First-principles data

- monoclinic Hf4ZrSTe9 (Cm, no. 8), two-dimensional (2D) nanosheet, 2-layer: rVV10 work function 4.95 eV
- rhombohedral HgGe2S2 (R-3m, no. 166), (11-20) surface plane, 7.1-Å-thick slab: DFT (PBEsol) work function 4.37 eV
- monoclinic Y6CSe3S2 (C2/m, no. 12), (0 1 0) surface plane, 5.8-Å-thick slab: DFT (PBEsol) work function 2.86 eV
- trigonal BaLaPd2Sb2 (P-3m1, no. 164), (11-20) surface plane, 9.1-Å-thick slab: r²SCAN+SOC work function 3.46 eV